[RPBE//r2SCAN+rVV10] InP (110) surface, bare before adsorption, with 10.9 × 10¹⁴ I atoms/cm² adsorbed, removal of one surface atom as InI3(g), 1.47 nm² cell (remark: not checked against measurements; a rebuilt layer, which a real surface needn't reach; an upper bound): removal energy at the easiest site found, with any ligands taken from the surface = -1.27 eV
[HSE06//r2SCAN+rVV10] diamond(100)-(2×1), with one H on each dimer atom, after replacing 7.9 H per nm² by Br, removal of one surface atom as CBr2(g), 1.01 nm² cell (remark: not checked against measurements; an upper bound): removal energy at the easiest site found, with any ligands taken from the surface = 8.17 eV
[HSE06//r2SCAN+rVV10] Ge(110), with one H on each top Ge atom, after adsorbing 0.7 O per nm², removal of one surface atom as GeO(g), 1.36 nm² cell (remark: not checked against measurements; an upper bound): removal energy at the easiest site found, with any ligands taken from the surface = 3.30 eV